Calculated properties

Ca₆Si₂Sb (#71)
functional: DFT (r2SCAN)
unscreened Drude plasma frequency ħω_p: 0.95 eV
lowest plasmon energy: 12.09 eV
solar absorptivity of the opaque material: 59 %
visible light transmission (VLT) through a 10 nm film: 37 %
hyperbolic window width: 0.00 eV
interband ε2 averaged over 800–2500 nm: 9.8

W2Ru3Ga (P4/mmm)
functional: DFT (r2SCAN)
D(EF) with spin-orbit interaction: 0.76 per eV per atom

Fe₆O₇F₅ (#5)
functional: hybrid DFT (HSE06)
computed minimum direct band gap: 2.03 eV

Y₃FePt₁₂ (#123)
functional: DFT (r2SCAN)
net spin moment: 0.00 μB/atom

Ni₃Zn₂Al (#164)
functional: DFT (r2SCAN)
occupation n_3d per Ni atom: 9.0
occupied Ni 3d band center relative to the Fermi level: -2.03 eV
occupation n_3d per Zn atom: 10
occupied Zn 3d band center relative to the Fermi level: -7.54 eV
occupation n_3p per Al atom: 2.9
occupied Al 3p band center relative to the Fermi level: -4.28 eV

V6GaAl (Pm-3)
functional: DFT (r2SCAN)
occupation n_3d per V atom: 4.0
occupied V 3d band center relative to the Fermi level: -1.49 eV
occupation n_4s per Ga atom: 1.2
occupied Ga 4s band center relative to the Fermi level: -7.25 eV
occupation n_4p per Ga atom: 2.8
occupied Ga 4p band center relative to the Fermi level: -2.81 eV

Ca₂Fe₂C₃ (#12)
functional: DFT (r2SCAN)
mean Ca Bader volume: 12.4 Å3
mean Fe Bader volume: 10.3 Å3
mean C Bader volume: 14.0 Å3

Eu₂(CN₂)Cl₂ (#12)
functional: r2SCAN shifted to the HSE06 gap
lowest photon energy with direct absorption coefficient α_dir ≥ 1 μm⁻¹: 3.28 eV
computed absorption onset relative to the band gap: 0.14 eV
lowest photon energy with direct absorption coefficient α_dir ≥ 10 μm⁻¹: 3.37 eV
α at 589 nm (direct transitions only): 0.00 per μm
ideal solar cell efficiency for a 0.5 μm thick absorber with direct absorption only: 2.3 %